Crystal, System, Theory, Remark, ¹⁷O quadrupole coupling constant (C_Q) [MHz]
non-crystalline In–Ga–Zn oxide with [In]:[Ga]:[Zn] = 4:2:3, "O atom (bonded to 3 In; 3.57 Å from the defect) at an O vacancy holding one H (charge -1; as H on metal; the missing O was bonded to 3 In and 1 Zn; nearest metals In at 1.9 Å, In at 2.2 Å, In at 2.2 Å, In at 2.4 Å and Zn at 2.9 Å)", LAK on r2SCAN geometries, "such values missed their lab check; a learned potential made the glass; it may ionize in a larger cell; metals trap two of the electrons, and in HSE06 such forms are almost never as stable as charge +1", 3.02
non-crystalline In–Ga–Zn oxide with [In]:[Ga]:[Zn] = 2:1:3, "O atom (bonded to 1 In, 1 Ga and 2 Zn; to 1 Ga and 2 Zn without the defect; 3.41 Å from the defect) at interstitial H (charge +1; as a hydroxyl; nearest metals Zn at 2.3 Å, Zn at 2.4 Å, Ga at 2.5 Å, In at 2.9 Å and In at 2.9 Å)", HSE06 on r2SCAN geometries, such values missed their lab check; a learned potential made the glass, -2.76